| formula | symmetry | system | method | band gap of the bands used, in HSE06 with spin-orbit coupling [eV] |
|---|---|---|---|---|
| V2O5 | C2/m | - | r2SCAN's bands fitted to HSE06's (with spin-orbit coupling) | 3.14 |
| AgCuInGaTe₄ | I4̄ | temperature: 900, bands: hse06, carriers: holes, doping: 19 | r2SCAN's bands fitted to HSE06's (with spin-orbit coupling) | 0.90 |
| TlScSe2 | P63/mmc | temperature: 300, bands: hse06, carriers: electrons, doping: 19 | r2SCAN's bands fitted to HSE06's (with spin-orbit coupling) | 0.86 |
| ScSbTe3 | Pnma | - | r2SCAN's bands fitted to HSE06's (with spin-orbit coupling) | 0.95 |
| NaBiSe₂ | Fd3̄m | temperature: 600, bands: hse06, carriers: electrons, doping: 19 | r2SCAN's bands fitted to HSE06's (with spin-orbit coupling) | 1.38 |
| Ba2Cu2O5 | Pna21 | - | r2SCAN's bands fitted to HSE06's (with spin-orbit coupling) | 2.51 |
| AuAlSnTe4 | I-4 | temperature: 600, bands: hse06, carriers: holes, doping: 19 | r2SCAN's bands fitted to HSE06's (with spin-orbit coupling) | 0.57 |
| AuSbTe | P2₁2₁2₁ | - | r2SCAN's bands fitted to HSE06's (with spin-orbit coupling) | 0.43 |
| ZrRuOsSi | P4/nmm | temperature: 300, bands: hse06, carriers: holes, doping: 19 | r2SCAN's bands fitted to HSE06's (with spin-orbit coupling) | 0.76 |
| Ga₂MoO₆ | P4₂/mnm | - | r2SCAN's bands fitted to HSE06's (with spin-orbit coupling) | 2.00 |
| KIn₃Se₄ | I422 | temperature: 600, bands: hse06, carriers: electrons, doping: 19 | r2SCAN's bands fitted to HSE06's (with spin-orbit coupling) | 2.03 |
| Au₆Sn₇Si₃P₁₂ | R3 | temperature: 600, bands: hse06, carriers: holes, doping: 19 | r2SCAN's bands fitted to HSE06's (with spin-orbit coupling) | 0.53 |